Calculated properties

Crystal; Space group; System; Functional; Remark; Result
CdSn2Te3; P-3m1; (10-10) surface, 11.6 Å film; PBE; -; ionization potential 4.7 eV
(010)-oriented Sb2SSeTe surface; P21/m, No. 11; t_film = 6.1 Å; PBE; doubtful: the cell's symmetry or starting geometry may have kept it from a lower structure; surface energy 0.4 J/m2